{"compound": "WMoN", "space_group": "I-4m2, tetragonal", "system": "cell parameters taken from WMoC", "method": "PBEsol", "electronic density of states near the Fermi level (within about 0.2 eV) [states/eV per atom]": 0.657, "polarization-averaged intraband plasma energy [eV]": 5.184, "in-plane Drude plasma frequency [eV]": 5.485, "Drude plasma frequency for light polarized along c [eV]": 4.521, "direction-averaged resistivity scaling figure of merit (ρ0λ) [10⁻¹⁶ Ω m²]": 8.216, "resistivity–mean free path product in the basal plane [10⁻¹⁶ Ω m²]": 7.401}
{"compound": "SiPt", "space_group": "Pmma, orthorhombic", "method": "PBEsol", "electronic density of states near the Fermi level (within about 0.2 eV) [states/eV per atom]": 0.369}
{"compound": "Hf2NbC2N", "space_group": "P3m1, trigonal", "system": "cell parameters taken from Hf2ZrC2N", "method": "PBEsol", "electronic density of states near the Fermi level (within about 0.2 eV) [states/eV per atom]": 0.276, "polarization-averaged intraband plasma energy [eV]": 4.537, "in-plane Drude plasma frequency [eV]": 4.915, "Drude plasma frequency for light polarized along c [eV]": 3.669, "direction-averaged resistivity scaling figure of merit (ρ0λ) [10⁻¹⁶ Ω m²]": 14.79, "resistivity–mean free path product in the basal plane [10⁻¹⁶ Ω m²]": 12.81}
{"compound": "α-scandium", "method": "LDA", "electronic density of states near the Fermi level (within about 0.2 eV) [states/eV per atom]": 1.849, "mean Fermi velocity ⟨vF⟩ [10⁵ m/s]": 2.574}
{"compound": "TaVMoC2", "space_group": "R3m, rhombohedral", "method": "PBEsol", "electronic density of states near the Fermi level (within about 0.2 eV) [states/eV per atom]": 0.622, "Voigt–Reuss–Hill shear modulus [GPa]": 146.3, "Young's modulus (Voigt–Reuss–Hill average) [GPa]": 374.9, "C11 [GPa]": 486.7, "C12 [GPa]": 132.7, "C13 [GPa]": 218.2}
{"compound": "osmium(IV) oxide (OsO2)", "space_group": "P42/mnm, tetragonal", "method": "LDA", "electronic density of states near the Fermi level (within about 0.2 eV) [states/eV per atom]": 0.482}
{"compound": "W2AgPt", "space_group": "Pmm2, orthorhombic", "system": "cell parameters taken from W2IrPt", "method": "r2SCAN", "electronic density of states near the Fermi level (within about 0.2 eV) [states/eV per atom]": 0.464, "mean Fermi velocity ⟨vF⟩ [10⁵ m/s]": 4.351, "polarization-averaged intraband plasma energy [eV]": 4.560, "direction-averaged resistivity scaling figure of merit (ρ0λ) [10⁻¹⁶ Ω m²]": 13.34}
{"compound": "Ta2Mo2CN", "space_group": "I-4m2, tetragonal", "method": "PBEsol", "electronic density of states near the Fermi level (within about 0.2 eV) [states/eV per atom]": 0.451, "Voigt–Reuss–Hill shear modulus [GPa]": 158.3, "Young's modulus (Voigt–Reuss–Hill average) [GPa]": 400.2, "C11 [GPa]": 594.4, "C12 [GPa]": 120.3, "C13 [GPa]": 174.9}
{"compound": "TaRu2Al", "space_group": "P4/mmm, tetragonal", "method": "LDA", "electronic density of states near the Fermi level (within about 0.2 eV) [states/eV per atom]": 0.222, "mean Fermi velocity ⟨vF⟩ [10⁵ m/s]": 4.941}
{"compound": "WC-type VN", "space_group": "P-6m2", "method": "PBEsol", "remark": "doubtful", "electronic density of states near the Fermi level (within about 0.2 eV) [states/eV per atom]": 0.150}
{"compound": "Ag3Al", "space_group": "Fm-3m, cubic", "method": "vdW-DF-C09", "electronic density of states near the Fermi level (within about 0.2 eV) [states/eV per atom]": 0.261, "mean Fermi velocity ⟨vF⟩ [10⁵ m/s]": 13.54}
{"compound": "rock-salt scandium monophosphide", "space_group": "Fm-3m, cubic", "method": "PBE", "electronic density of states near the Fermi level (within about 0.2 eV) [states/eV per atom]": 0.128, "Voigt–Reuss–Hill shear modulus [GPa]": 63.91, "Young's modulus (Voigt–Reuss–Hill average) [GPa]": 157.6, "C11 [GPa]": 221.2, "C12 [GPa]": 36.66, "C44 [GPa]": 49.79}